formula & system & method & remark & result \\
\hline
upward diffusion of subsurface oxygen at the Si/Ti-terminated (210) facet of TiSi & axes b < c < a, the most weakly bound atom of an adsorbed layer of 10.3 O atoms/nm² (10 per cell), with the others left on the surface, from its most stable site up to 2.15 Å deep to that on the surface & rev-vdW-DF2 & not checked against measurements & overall electronic energy barrier (w/o ZPVE) 0.98 eV; barrier zero-point correction ΔZPE -0.04 eV; rate prefactor ν at 300 °C 1e+13 s⁻¹ \\
inward migration of N at the (111) surface of ferromagnetic Ni & θ_N = 2.1 atoms/nm², lowest surface minimum → lowest subsurface minimum ≤ 2.15 Å deep & rev-vdW-DF2 & this method missed its lab check & overall electronic energy barrier (w/o ZPVE) 1.09 eV; barrier zero-point correction ΔZPE -0.02 eV; rate prefactor ν at 300 °C 8.1e+12 s⁻¹ \\
α-cristobalite SiO$_2$(101) with single silanols (one OH per surface Si) at 4.9 per nm² & reaction O-SiH2(NEt2)* + OH → O-SiH2(OH)* + NEt2 (ligand's substitution by a radical; following O-H* + SiH2(NEt2)2 → O-SiH2(NEt2)* + HNEt2; the grafted Si is bonded to one O of the surface), 1.63 nm² supercell & HSE06-D3(BJ)//r2SCAN+rVV10 & not checked against measurements; no saddle was found & ΔE‡_overall, largest rise from any state to a subsequent one, desorption step included 0.79 eV \\
F in-diffusion at Ni/Si-terminated NiSi(010) & with b < a < c, the weakest-bound member of an adsorbed layer of F at 5.2 atoms/nm² (3 per cell), the others staying on the surface, from the most stable site in the first 2.15 Å beneath the surface to the most stable site 2.15–4.3 Å beneath it & RPBE on rescaled rev-vdW-DF2 geometries & not checked against measurements; a host atom moved far off its site; metastable, as a structure with a displaced host atom lies lower; a whole plane shifted sideways, so it may depend on the slab's size & overall electronic energy barrier (w/o ZPVE) 1.16 eV \\
Co(0001) bearing 10.7 terrace F per nm² & etch step *CoF + *F → CoF2(g) (the Co is an adatom, and takes F from the terrace), 0.84 nm² supercell & RPBE//r2SCAN+rVV10 & not checked against measurements; its electronic state is in doubt; no saddle was found; the open-shell product is less sure & max_(i<j) (E$_j$ − E$_i$) along the reaction path, including desorption 0.60 eV \\
fluorinated wurtzite ZnO(10-10), with 11.9 F per nm² & ligand transfer F* + SiCl(CH3)3 → Cl* + SiF(CH3)3, which hands Cl to a top Zn atom (originally bonded to 4 F and 1 O), 1.34 nm² cell & rev-vdW-DF2//r2SCAN+rVV10 & r2SCAN+rVV10 missed its lab check on barriers; a more strongly bound state lies off this path; the surface is metastable, as it has a lower form & max_(i<j) (E$_j$ − E$_i$) along the reaction path, including desorption 0.65 eV \\
out-diffusion of fluorine at the (111) face of molybdenum & 1.9 × 10¹⁴ F atoms/cm², migration from the most favorable site 2.15–4.3 Å deep to the most favorable one no deeper than 2.15 Å & BEEF-vdW on rescaled rev-vdW-DF2 geometries & not checked against measurements & overall electronic energy barrier (w/o ZPVE) 0.33 eV \\
inward diffusion of N at the Ru(10-10) surface & the most weakly bound atom of an adsorbed layer of 10.1 N atoms/nm² (7 per cell), with the others left on the surface, from its most stable site on the surface to that up to 2.15 Å deep & BEEF-vdW on rescaled rev-vdW-DF2 geometries & not checked against measurements; metastable, as a structure with two adatoms bonded lies lower; the saddle leads to a state with another adatom moved & overall electronic energy barrier (w/o ZPVE) 0.85 eV \\
B diffusion toward the bulk at the Si/Ti-terminated (131) face of TiSi$_2$ in the C54 phase & a < b < c, areal density 1.4 B nm⁻², inward hop from the lowest-energy on-surface site to the lowest-energy site no deeper than 2.15 Å & BEEF-vdW on rescaled rev-vdW-DF2 geometries & not checked against measurements; a lower minimum on the outer side makes the barrier from there higher; the saddle leads to a state with a displaced host atom & overall electronic energy barrier (w/o ZPVE) 0.44 eV \\
fluorinated bixbyite In2O3(111), with 3.4 F per nm² & ligand transfer F* + AlCl(CH3)2 → CH3* + AlFCl(CH3), which hands CH3 to a top In atom (originally bonded to 3 O and 3 F; already with 2 CH3 in place of as many F; already 2.7 Å from its original site), 1.78 nm² cell & ωB97M-V//r2SCAN+rVV10 & r2SCAN+rVV10 missed its lab check on barriers; other bonds change too; the barrier may be largely the molecule's release from another site; the reagent may bind far more strongly at the surface's O & max_(i<j) (E$_j$ − E$_i$) along the reaction path, including desorption 2.38 eV \\
surface-fluorinated α-Al$_2$O$_3$(0001), 10.2 F nm⁻² & ligand transfer F* + AlCl2(CH3) → Cl* + AlFCl(CH3), which hands Cl to a top Al atom (originally bonded to 2 O and 2 F), 1.37 nm² supercell & rev-vdW-DF2//r2SCAN+rVV10 & r2SCAN+rVV10 missed its lab check on barriers; a higher saddle may lie on the way; a lower path may exist; a more strongly bound state lies off this path; the starting site has a lower form & max_(i<j) (E$_j$ − E$_i$) along the reaction path, including desorption 1.39 eV \\
aminated monoclinic HfO2(001), with 3.8 bridging NH2 and 3.8 bridging OH per nm² & etch step *Hf + *OH + HF(g) + H2O(g) → *Hf-F + H2O(g) + H2O(g) (HF turning OH into H2O, with H2O as the proton's relay), 1.06 nm² cell & RPBE//r2SCAN+rVV10 & not checked against measurements; a barrierless path may exist; a higher saddle may lie on the way; other bonds change too; the path doesn't form the gaseous product; the surface is metastable, as it has a lower form & max_(i<j) (E$_j$ − E$_i$) along the reaction path, including desorption 0.40 eV \\
upward diffusion of subsurface nitrogen at the Si/Ti-terminated (0001) facet of Ti$_5$Si$_3$ & 2.1 × 10¹⁴ N atoms/cm², migration from the most favorable site 2.15–4.3 Å deep to the most favorable one no deeper than 2.15 Å & RPBE on rescaled rev-vdW-DF2 geometries & not checked against measurements & overall electronic energy barrier (w/o ZPVE) 3.07 eV \\